Calculated properties

SrCa5S2Se4 in C2/m, #12
functional: DFT (PBEsol)
hole effective mass (harmonic mean over directions): 0.435 m_e
arithmetic mean of the Voigt and Reuss shear moduli: 35.51 GPa
VRH-averaged elastic modulus E: 87.24 GPa
Γ-point frequency of the computational cell's topmost phonon branch: 248.5 cm^-1
ΔE_mix vs. Immm Sr3SSe2 and Immm Ca3SSe2: 7.730 meV/atom
Hill-averaged Poisson ratio: 0.228

Ba2La2O2S3 in C2/m, #12
functional: r2SCAN+D3(BJ)-ATM
remark: doubtful
hole effective mass (harmonic mean over directions): 2.271 m_e